At the RPBE//rev-vdW-DF2 level, the process Ti(NH3)I(a) → Ti(NH2)(HI)(a) at the N/Ti-terminated TiN(100) surface (remark: the barrier may be too low, as DFT didn't follow the whole path) shows an energy barrier for the surface reaction from the adsorbed initial state of 2.19 eV.

According to optB88-vdW//rev-vdW-DF2, loss of a C atom from CCC* to the Rh(211) surface, leaving C2* + C* (remark: the same calculation in rev-vdW-DF2 missed its lab check) has an energy barrier for the surface reaction from the adsorbed initial state of 1.06 eV.

According to rev-vdW-DF2, the reaction CH3C(O)2CHC(CH3)O* → CH3C(O)2CHC(CH2)O* + H* on Ru(10-15) (remark: this method missed its lab check) has an energy barrier for the surface reaction from the adsorbed initial state of 0.20 eV.

According to RPBE//rev-vdW-DF2, the reaction cyclo[C(CH3)(O)CHCHCHCHCH]* → PhMe* + O* on Mo(110) has an energy barrier for the surface reaction from the adsorbed initial state of 0.21 eV.